First-principles data

junction between InGaP (In fraction 0.9375) and GaAsSb (Sb fraction 0.625) (substrate: In0.9375Ga0.0625P(001))
functional: HSE06+SOC
band offset CBM(second layer) − CBM(first layer): 0.224 eV
band offset VBM(first layer) − VBM(second layer): -0.972 eV
calculated energy gap of the first layer: 1.412 eV
calculated energy gap of the second layer: 0.663 eV

LaMg(100) deposited on Cr3C2(001)
functional: r2SCAN+rVV10
work of separation W_sep: 2.72 J/m^2
minimum interfacial distance: 2.72 angstrom
contact potential across the interface: -2.21 eV

a-HfO2 with a Cr3Lu overlayer
functional: r2SCAN meta-GGA
remark: a learned potential made the glass; this method failed a lab check: effective work function on HfO₂
effective workfunction Φ_eff: 3.407 eV

TaBO4(110) deposited on MgH2(101)
functional: r2SCAN+rVV10
work of separation W_sep: 2.12 J/m^2
minimum interfacial distance: 1.80 angstrom
interface dipole: 1.78 eV

BaO(001) with a W(110) overlayer
functional: r2SCAN+rVV10 with HSE06 band edges
barrier height Φ_Bn: 0.55 eV

corundum-type Ga2O3(0001) with a Pt(111) overlayer
functional: r2SCAN+rVV10 with HSE06 band edges
barrier height Φ_Bn: 2.70 eV
experiment: Pt on Ga2O3 (β): Schottky barrier for electrons = 1.58 eV (single crystal, (010) face, 300 K, internal photoemission)

C2/m TaAs2(100) on F-43m SiC(110)
functional: r2SCAN+rVV10 with HSE06 band edges
remark: this method failed a lab check: a barrier's change between two metals on one substrate
barrier height Φ_Bn: 0.64 eV
barrier height Φ_Bp: 1.58 eV

AgAlS2(101)/BeTe(110) interface
functional: r2SCAN+rVV10 with HSE06 band edges
band offset VBM(film) − VBM(substrate): -0.83 eV
band offset CBM(film) − CBM(substrate): -0.02 eV

Sr3Ti2O7(001) deposited on InN(10-10)
functional: r2SCAN+rVV10
work of separation W_sep: 1.06 J/m^2
minimum interfacial distance: 2.20 angstrom
interface dipole: -2.22 eV

Ru with F in solid solution (650 K)
functional: r2SCAN meta-GGA
free energy of grain boundary segregation: -1.786 eV
E_seg,min: -2.115 eV
ΔV per solute atom: -0.075 Å3

Fm-3m HoS(100) on Fm-3m CdO(100)
functional: r2SCAN+rVV10
remark: this method failed a lab check: work of separation
work of separation W_sep: 2.69 J/m^2

junction between GaAsP (P fraction 0.875) and AlGaP (Al fraction 0.3125) (substrate: GaP(001))
functional: HSE06+SOC
band offset CBM(second layer) − CBM(first layer): -0.171 eV
band offset VBM(first layer) − VBM(second layer): 0.293 eV
calculated energy gap of the first layer: 2.095 eV
calculated energy gap of the second layer: 2.218 eV

a-ZrO2 with a Sr3Hf overlayer
functional: r2SCAN meta-GGA
remark: a learned potential made the glass
work function of the metal surface exposed by separating the interface: 2.759 eV

CuGa2/Ge(111) interface
functional: r2SCAN with HSE06 band edges
remark: this method failed its lab check
barrier height Φ_Bn: 0.71 eV
barrier height Φ_Bp: -0.06 eV

VNi2/O-terminated diamond(110) interface
functional: r2SCAN with HSE06 band edges
remark: this method failed its lab check
barrier height Φ_Bn: 3.02 eV
barrier height Φ_Bp: 2.28 eV

crystalline Ta3Ni on amorphous HfO2 with 4.5 O/nm² between them
functional: r2SCAN meta-GGA
remark: a learned potential made the glass
work function of the metal surface exposed by separating the interface: 4.780 eV
unrelaxed work of separation: 3.302 J/m^2

Pnma SrTa2O6(100) on Pnma GdScO3(100)
functional: r2SCAN+rVV10 with HSE06 band edges
remark: 4f levels left out
band offset VBM(film) − VBM(substrate): -0.46 eV
band offset CBM(film) − CBM(substrate): -1.94 eV

Ni2Ge on InAlP2(001)
functional: r2SCAN with HSE06 band edges
remark: this method failed a lab check: a barrier's change between two contacts on one III–V crystal; this method failed a lab check: a barrier's change between two nitrides or other such compounds on Si or Ge
barrier height Φ_Bn: 1.28 eV
barrier height Φ_Bp: 0.95 eV

boron occupying the germanium site at the interface of GeO2 grown on (001)-oriented germanium, 1.55×10¹⁴/cm²
functional: HSE06 hybrid DFT
remark: a lone dopant may differ; an idealized interface; this method failed its lab check
dopant segregation energy (interface minus Ge bulk): -2.44 eV

ZnTe(110)/CdSnAs2(110) interface
functional: r2SCAN+rVV10 with HSE06 band edges
remark: not checked against measurements
band offset VBM(film) − VBM(substrate): -0.23 eV
band offset CBM(film) − CBM(substrate): 1.62 eV

interfacial Cd occupying Al or Ga lattice sites in the Al0.5Ga0.5As/GaAs(001) heterostructure, 1.56×10¹⁴/cm²
functional: r2SCAN meta-GGA
energy difference ΔE (Al site in the bulk-like region of Al0.5Ga0.5As minus main interfacial site): 0.06 eV
energy difference ΔE (Ga site in the bulk-like region of Al0.5Ga0.5As minus main interfacial site): 0.03 eV

NbAs2(20-1) deposited on InGaZnO4(11-20)
functional: r2SCAN+rVV10
remark: this method failed a lab check: work of separation
work of separation W_sep: 0.99 J/m^2

Si(111)/TiN(111) heterointerface with P atoms occupying Si sites, 1.95×10¹⁴/cm²
functional: HSE06 hybrid DFT
remark: the reference site may not be converged; an idealized interface; the same calculation in r2SCAN failed its lab check
dopant segregation energy (interface minus Si bulk): -1.03 eV

CuSe2/3C-SiC(110) interface
functional: r2SCAN with HSE06 band edges
remark: this method failed its lab check
barrier height Φ_Bn: 0.45 eV
barrier height Φ_Bp: 1.78 eV

Ir3Si4(100) deposited on CuRhO2(11-20)
functional: r2SCAN+rVV10
remark: this method failed a lab check: work of separation
work of separation W_sep: 3.67 J/m^2

amorphous Mg0.9Ge0.1O1.1 on 4H-SiC
functional: r2SCAN meta-GGA
remark: a learned potential made the glass
ρ (insulator): 3.150 g cm⁻³
optical dielectric constant of the insulator: 2.889

LaSn3/Ge(001) interface
functional: r2SCAN with HSE06 band edges
remark: this method failed its lab check
barrier height Φ_Bn: 0.36 eV
barrier height Φ_Bp: 0.30 eV

ZrGe2 on Ge(111)
functional: r2SCAN meta-GGA
areal energy density of the interface: 1.08 J/m^2

Bi2Se3(0001) deposited on cubic SrZrO3(100)
functional: r2SCAN+rVV10
work of separation W_sep: 0.41 J/m^2
minimum interfacial distance: 3.01 angstrom
interface dipole: 0.12 eV

SiC2N4(111) (distorted by relaxation) deposited on 1L WS2
functional: r2SCAN+rVV10
remark: carriers leaked into the film; this method missed its lab check
out-of-plane electronic dielectric constant of the film: 2.45

Ba3Al on amorphous HfO2
functional: r2SCAN meta-GGA
remark: a learned potential made the glass; this method failed a lab check: effective work function on HfO₂
effective workfunction Φ_eff: 3.199 eV

F-43m BP(110) on Fm-3m PbS(100)
functional: r2SCAN+rVV10 with HSE06 band edges
band offset VBM(film) − VBM(substrate): -0.73 eV